DFT results

CsRbAgBi (P21/m)
functional: DFT (PBEsol)
mean atomic volume: 40 Å^3/atom